TlTeS (P1) by HSE => volume 32.9 Å³/atom
LaFCl$_2$ (C2/c) by HSE => calculated band gap 6.46 eV
SiAsN (P213) by r²SCAN => hole mass (harmonic mean over directions) 0.359 m_e, energy of mixing from SiN2 and SiAs2 in the Pa-3 structure 451.8 meV/atom
Y$_2$LuAlO$_6$ (R$\bar{3}$) by GGA-PBEsol (remark: without LO-TO splitting) => highest zone-center phonon 680 cm-1